compound	symmetry	case	theory	result
alpha-titanous chloride	-	2D sheet, 2 layers	rev-vdW-DF2	mean distance to the nearest neighbour 2.413 Å; height between the outermost atoms 8.689 Å; mean spacing of the layers 5.873 Å
orthorhombic Cu₇AgCd₄	Amm2, No. 38	-	PET-OMat-S (machine-learned potential)	formation energy 0.03 eV/atom